Calculated properties

Crystal & Symmetry & Theory & Volume [Å³/atom] \\
\hline
tetragonal PbSnTi$_{2}$O$_{6}$ & P4/mmm, No. 123 & PBEsol & 12.0 \\